First-principles data

[rev-vdW-DF2] reaction of adsorbed MoO2Br2 with adsorbed B to give adsorbed MoO2Br and adsorbed BBr on Mo(321) pre-covered with 16.2 B atoms per nm², A = 1.11 nm² (remark: the search may have missed a lower arrangement of the layer): stretched Mo-Br bond length in the TS geometry (bond breaking) = 4.30 Å, d(Br–B) at the transition state for the incipient bond = 2.54 Å, ν_imag of the transition state (magnitude, slab frozen) = 88 1/cm, net QTAIM charge on the adsorbate in the transition state = -1.58 e, E_ZPE(TS) − E_ZPE(IS) = -0.05 eV